DFT results

Q: What does DFT-r2SCAN give for tetragonal Mo₇Si₃ (I4/mmm, #139)?
A: The E_form is -0.03 eV per atom.

Task: estimate the DFT-r2SCAN result for Zr6NS5O21F15 (P1).
Answer: modulus of elasticity in shear 7 GPa and E 18 GPa

Q: What does G0W0 with spin-orbit coupling give for orthorhombic ZrTaN₃ (Ibca, #73)?
A: The calculated energy band gap is 1.98 eV.

Task: estimate the DFT-r2SCAN result for a (116) slab of tetragonal Ta₂WNi₉ (I4/mmm, #139) (treated as non-magnetic).
Answer: WF 4.98 eV

Task: estimate the DFT-r2SCAN result for tetragonal Mn₂Tl₃As₂ (I4/mmm, #139).
Answer: calculated energy band gap 0.00 eV

Task: estimate the DFT-r2SCAN result for Sr3SnOSe4 (I4cm) (no spin).
Answer: crystal density 4.84 g/cm³ and cohesive energy 4.31 eV per atom

Task: estimate the r2SCAN+rVV10 result for monoclinic Ti₂SeS₂ (C2/m, #12).
Answer: mean atomic volume 18.2 A^3/atom

Task: estimate the DFT-r2SCAN result for YIn3O6 (Pmc21).
Answer: mean atomic volume 12.7 A^3/atom

Task: estimate the r2SCAN+U result for triclinic MnFeF₅ (P1̄, #2).
Answer: magnetization M 0.00 μB per atom

Q: What does DFT-r2SCAN give for rhombohedral Cr₂GaC (R3̄m, #166)?
A: The crystal density is 6.48 g/cm³, the energy relative to competing phases is 21 meV atom⁻¹, the cohesive energy is 4.44 eV per atom and the N(EF) is 0.42 per eV per atom.
Experimentally, Cr2GaC (P63/mmc) has a density of 6.81 g/cm³ (theoretical density from lattice parameters).

Q: What does r2SCAN+U give for monoclinic Na₂CrF₄ (P2₁/c, #14)?
A: The crystal density is 3.26 g/cm³ and the energy relative to competing phases is 68 meV atom⁻¹.

Q: What does DFT-r2SCAN give for K5Sr4Ta5Tc4O27 (P4/mmm)?
A: The E_form is -2.69 eV per atom.